DFT results

1. bare 4H-SiC (11-20) slab, etch step SOCl2(g) → 2 Cl (each on 1 Si) + SO (on 1 C and 1 Si) (SOCl2 breaking its S-Cl bond), surface area of 1.07 nm² per cell: r²SCAN+rVV10 ZPE correction to the reaction energy (separated reactants → product) 0.02 eV
2. α-aluminum oxide, Mn substituting for Al, charge +1, spin 3/2, about C3 symmetry, nucleus: O with 3 Al at 1.88 to 2.02 Å and 1 Mn at 1.92 Å, 1.92 Å from the atom with the most spin, mean of 3 alike: PBEsol on HSE06 geometries isotropic ¹⁷O HFCC -0.24 MHz, axial component of the ¹⁷O hyperfine tensor, (A∥ − A$_{iso}$)/2 2.12 MHz, site spin magnetisation (Voronoi-cell integration) 0.011 electrons
3. a single Mg adatom at a B step (with a triangular microfacet) of Hf(0001): r²SCAN+rVV10 (remark: this method missed its lab check on metal adatoms; the slab's magnetism may be an artefact) E$_{ad}$ at the lower side of the step edge (isolated-atom reference, negative = stable) -2.484 eV
4. titanium (Ti) (space group P6$_3$/mmc), He$_{i}$ diffusion: PBEsol on rescaled r²SCAN geometries (remark: not checked against measurements) E$_m$ (3D diffusion, without ZPE) 0.37 eV, E$_m$ for 3D diffusion (incl. r2SCAN ZPE) 0.31 eV
5. clean Si(001)-2×1, band of the Ge-H stretch of GeH3 bonded to Si (the lower in wavenumber of 2 such; one mode per cell) at the reacting site after the step GeH4(g) → GeH3* + H* (at the two atoms of one dimer (bare Si and bare Sn)), 2.4 nm² cell: r²SCAN+rVV10 (remark: the product may have lower forms) average length of the stretching bonds 1.531 Å, longitudinal Cartesian force constant between the bonded atoms 15.4 eV/Å²
6. amorphous In-Zn oxide (In:Zn = 1:5), Zn atom (bonded to 4 O; to 5 O without the defect; 2.56 Å from the defect) at an O vacancy holding two H (charge +2; as one H on metal and a hydroxyl; the missing O was bonded to 4 Zn; nearest metals Zn at 1.7 Å, Zn at 2.0 Å, Zn at 2.2 Å, Zn at 2.6 Å and In at 3.1 Å): DFT (r2SCAN) (remark: such values missed their lab check; a learned potential made the glass; includes a lasting rearrangement of the glass) ⁶⁷Zn quadrupole coupling C_Q (eQV_zz/h) -23.2 MHz, η (EFG) 0.75
7. two-HF aqueous cleavage of the Si-O bond in the SiO_xN_y model cluster Si(NH$_2$)$_3$-OSiH$_3$, associative mechanism, 3 additional explicit waters, preformed etchant complex at 1 mol/L: B3LYP-D4/C-PCM (remark: this method missed its lab check; probably overstates the barrier, as another protonated group would leave first) Gibbs free energy at 25 °C of the upper point relative to the lower point (points taken from the ωB97M-V barrier) 68.2 kJ/mol
8. a 5-atom Ni cluster on monolayer MoTe2, lowest form found, unreacted with the surface: r²SCAN+rVV10 (remark: this method missed its lab check; an atom lies within the surface; rests on an intact structure that is metastable against reacting with the surface) energy per metal atom referenced to the bulk phase of the metal 1.66 eV, average energy per atom needed to remove all atoms of the cluster from the surface to vacuum as free atoms 3.19 eV, E$_{frag}$ (3 + 2 atoms, fragments adsorbed) -2.41 eV